Si (space group Fd-3m), interstitial Cr at the 90° Shockley partial, Burgers vector 1/6⟨112⟩, line along ⟨110⟩, glide plane (111), core structure: glide set, with the single-period reconstruction, one defect per 15.4 Å of line by HSE06 on r²SCAN geometries (remark: the same calculation in r2SCAN missed its lab check; the clean core has a lower form, which was corrected for) -> defect–dislocation interaction energy at defect charge q = +1, with attraction counted as positive 0.47 eV
AlN (space group P63mc), interstitial H at the perfect basal screw dislocation, Burgers vector 1/3⟨11-20⟩, line along ⟨11-20⟩, core structure: shuffle set, in the middle of a six-membered ring, one defect per 12.4 Å of line by HSE06 on r²SCAN geometries (remark: the same calculation in r2SCAN missed its lab check in Si) -> defect–dislocation interaction energy at defect charge q = +1, with attraction counted as positive 1.20 eV, defect–dislocation interaction energy at defect charge q = -1, with attraction counted as positive 0.29 eV
Mo (molybdenum) (space group Im-3m, cubic), Zr on Mo's site at the 1/2⟨111⟩ screw dislocation, Burgers vector 1/2⟨111⟩, line along ⟨111⟩, one defect per 8.1 Å of line by DFT (PBEsol) (remark: the same calculation in r2SCAN missed its lab check in other metals) -> binding energy to the dislocation (positive = attractive) 0.12 eV
GaAs (gallium monoarsenide) (space group F-43m, cubic), N on As's site at the As core of the Lomer edge dislocation, Burgers vector 1/2⟨110⟩, line along ⟨110⟩, glide plane (001), core structure: 5/7 ring, one defect per 16.0 Å of line by r2SCAN meta-GGA (remark: this method missed its lab check in Si; the crystal between the cell's cores is strongly sheared) -> E_b to the dislocation (E_b > 0 attractive), E_F − E_VBM = 0.24 eV 1.75 eV, E_b to the dislocation (E_b > 0 attractive), E_F − E_VBM = 0.37 eV 1.75 eV
Ru (space group P63/mmc), Si on Ru's site at the prismatic ⟨a⟩ edge dislocation, Burgers vector 1/3⟨11-20⟩, line along [0001], glide plane (1-100), one defect per 8.5 Å of line by RPBE on PBEsol geometries (remark: the same calculation in r2SCAN missed its lab check in other metals) -> binding energy to the dislocation (positive = attractive) 1.42 eV
Ir (iridium) (space group Fm-3m, cubic), Ir vacancy at the 1/2⟨110⟩ edge dislocation, Burgers vector 1/2⟨110⟩, line along ⟨112⟩, glide plane (111), one defect per 9.4 Å of line by DFT (PBEsol) (remark: the same calculation in r2SCAN missed its lab check in other metals) -> binding energy to the dislocation (positive = attractive) 0.98 eV
SiC (carborundum) (space group P6_3mc, hexagonal), C vacancy at the Si core of the basal 30° Shockley partial, 4H polytype, Burgers vector 1/3⟨1-100⟩, line along ⟨11-20⟩, glide plane (0001), core structure: glide set, with its core atoms paired along the line, one defect per 12.3 Å of line by HSE06 on r²SCAN geometries (remark: the same calculation in r2SCAN missed its lab check in Si) -> binding energy to the dislocation (positive = attractive) for a mid-gap Fermi level, charge state 0 at the core and +2 in the bulk 2.06 eV, defect–dislocation interaction energy at defect charge q = +2, with attraction counted as positive 1.08 eV, defect–dislocation interaction energy at defect charge q = +1, with attraction counted as positive 1.71 eV, defect–dislocation interaction energy at defect charge q = 0, with attraction counted as positive 2.32 eV, defect–dislocation interaction energy at defect charge q = -1, with attraction counted as positive 2.30 eV
Rh (elemental rhodium) (space group Fm-3m, cubic), interstitial B at the 1/2⟨110⟩ edge dislocation, Burgers vector 1/2⟨110⟩, line along ⟨112⟩, glide plane (111), one defect per 9.3 Å of line by DFT (PBEsol) (remark: the same calculation in r2SCAN missed its lab check in other metals) -> binding energy to the dislocation (positive = attractive) 0.81 eV
Cu (copper) (space group Fm-3m, cubic), interstitial Cl at the 1/2⟨110⟩ edge dislocation, Burgers vector 1/2⟨110⟩, line along ⟨112⟩, glide plane (111), one defect per 8.7 Å of line by RPBE on PBEsol geometries (remark: the same calculation in r2SCAN missed its lab check) -> binding energy to the dislocation (positive = attractive) 1.77 eV
GaN (gallium mononitride) (space group P6_3mc, hexagonal), Ga vacancy at the threading edge (a-type) dislocation, Burgers vector 1/3⟨11-20⟩, line along [0001], glide plane (1-100), core structure: 5/7 ring, one defect per 10.4 Å of line by r2SCAN meta-GGA (remark: this method missed its lab check in Si) -> dislocation binding energy (positive = attractive), E_F at 51% of the gap above the VBM, charge +1 at the core and -1 in the bulk 5.15 eV, defect–dislocation interaction energy at defect charge q = +1, with attraction counted as positive 6.50 eV, defect–dislocation interaction energy at defect charge q = 0, with attraction counted as positive 5.35 eV, defect–dislocation interaction energy at defect charge q = -1, with attraction counted as positive 4.53 eV
Ge (space group Fd-3m), Zn on Ge's site at the 30° Shockley partial, Burgers vector 1/6⟨112⟩, line along ⟨110⟩, glide plane (111), core structure: glide set, with its core atoms paired along the line, one defect per 16.1 Å of line by HSE06 on r²SCAN geometries (remark: the same calculation in r2SCAN missed its lab check in Si; an electronic state is unsure) -> E_b to the dislocation (E_b > 0 attractive), E_F − E_VBM = 0.11 eV 0.69 eV, E_b to the dislocation (E_b > 0 attractive), E_F − E_VBM = 0.61 eV 0.41 eV
CdTe (cadmium(II) telluride) (space group F-43m, cubic), Mg on Cd's site at the Cd core of the 30° Shockley partial, Burgers vector 1/6⟨112⟩, line along ⟨110⟩, glide plane (111), core structure: glide set, unreconstructed, one defect per 18.5 Å of line by r2SCAN meta-GGA (remark: this method missed its lab check in Si; only the best place tried, as it's hardly bound or is repelled) -> defect–dislocation interaction energy at defect charge q = 0, with attraction counted as positive 0.01 eV
InP (indium monophosphide) (space group F-43m, cubic), Be on In's site at the In core of the 30° Shockley partial, Burgers vector 1/6⟨112⟩, line along ⟨110⟩, glide plane (111), core structure: glide set, with its core atoms paired along the line, one defect per 16.7 Å of line by HSE06 on r²SCAN geometries (remark: the same calculation in r2SCAN missed its lab check in Si; includes the potential of a charged line, which depends on the cell) -> dislocation binding energy (positive = attractive), E_F at 65% of the gap above the VBM, charge +1 at the core and -1 in the bulk 0.85 eV, defect–dislocation interaction energy at defect charge q = -1, with attraction counted as positive 0.01 eV
Al (aluminium) (space group Fm-3m, cubic), P on Al's site at the 1/2⟨110⟩ edge dislocation, Burgers vector 1/2⟨110⟩, line along ⟨112⟩, glide plane (111), one defect per 9.8 Å of line by r²SCAN on PBEsol geometries (remark: this method missed its lab check) -> binding energy to the dislocation (positive = attractive) 0.43 eV
Ta (space group Im-3m), Ta vacancy at the 1/2⟨111⟩ screw dislocation, Burgers vector 1/2⟨111⟩, line along ⟨111⟩, one defect per 8.5 Å of line by r²SCAN on PBEsol geometries (remark: this method missed its lab check) -> binding energy to the dislocation (positive = attractive) 0.53 eV
W (space group Im-3m), P on W's site at the 1/2⟨111⟩ 71° mixed dislocation, Burgers vector 1/2⟨111⟩, line along ⟨111⟩, glide plane (110), one defect per 8.2 Å of line by RPBE on PBEsol geometries (remark: the same calculation in r2SCAN missed its lab check) -> binding energy to the dislocation (positive = attractive) 1.94 eV